{"compound": "amorphous In-Ga-Zn oxide (In:Ga:Zn = 3:1:1)", "system": "O atom (bonded to 4 In; 3.41 Å from the defect) at an O vacancy (charge 0; the missing O was bonded to 2 In and 1 Ga; nearest metals In at 1.6 Å, Ga at 1.7 Å, In at 2.2 Å, In at 3.1 Å and Zn at 3.5 Å)", "method": "LAK on r2SCAN geometries", "remark": "such values missed their lab check; a learned potential made the glass; the sign means little, as η is near 1", "¹⁷O quadrupolar coupling constant C_Q [MHz]": -1.38}
{"compound": "CH₃Cl* dissociation to CH₃* + Cl* on the (110) face of Al-terminated D0₂₃ (ZrAl3-type) ZrAl₃", "method": "r2SCAN+rVV10//rev-vdW-DF2", "remark": "not checked against measurements", "reaction energy with each species adsorbed separately [eV]": -2.15}
{"compound": "4H-SiC", "system": "Sc on the Si site neighboring F on the C site, 4H polytype, charge 0, on the C site with 4 Si at 1.89 Å and the Si site with 4 C at 1.89 to 1.90 Å, atom: Si with 1 F at 1.64 Å and 3 C at 1.83 to 1.84 Å, 1.6 Å from the defect", "method": "r2SCAN ΔSCF", "remark": "such values missed their lab check; the frozen core may make Si's shifts 10 to 20% too large", "silicon 2p core-electron binding energy minus its value at the same site in the defect-free lattice [eV]": 0.96, "ΔEB(Si 2p) relative to the perfect-crystal Si site average [eV]": 0.94, "Si 2p initial-state CLS vs. the equivalent site in defect-free bulk [eV]": 0.79, "screening contribution to the Si 2p binding-energy shift with respect to the corresponding site in the pristine crystal [eV]": 0.17}
{"compound": "an extra Ti atom in amorphous HfO2", "system": "charge +4, mean over cells", "method": "r2SCAN", "remark": "a learned potential made the glass", "Bader charge of titanium (Ti) at the beginning of the diffusion hop [e]": 2.29, "M_tot at the migration IS [Bohr magnetons]": 0.0, "closest-atom distance from Ti at the starting site for migration [Å]": 1.80, "strain energy of the glass in the initial state of migration [eV]": 7.78}